{"formula": "a-InGaZnO4 at a low density of 5.53 g/cm³", "case": "Ga atom (bonded to 4 O; 2.65 Å from the defect) at interstitial H (charge -1; as H on metal; nearest metals Zn at 1.8 Å, In at 1.9 Å, Ga at 2.6 Å, Zn at 2.7 Å and Ga at 3.4 Å)", "xc": "LAK on r²SCAN geometries", "remark": "such values missed their lab check; a learned potential made the glass; usually not the lowest form at this charge", "⁷¹Ga QCC (C_Q) [MHz]": -23.1}
{"formula": "silanol-terminated SiO2(101) in the α-cristobalite structure, αOH = 4.9 OH/nm² (single silanols only)", "case": "reaction O-H* + Mo(NtBu)2(NMe2)2 → O-Mo(NtBu)2(NMe2)* + HNMe2 (first ligand exchange), 1.63 nm² slab cell", "xc": "rev-vdW-DF2//r²SCAN+rVV10", "remark": "not checked against measurements", "reactant adsorption energy (negative if bound) [eV]": -1.13, "net reaction energy including product desorption, from separated reactants to separated products [eV]": -1.08, "reaction energy at the most stable site found, from separated reactants to separated products [eV]": -1.23, "reaction energy from separated reactants to adsorbed products, before desorption [eV]": -1.47, "product desorption energy [eV]": 0.39}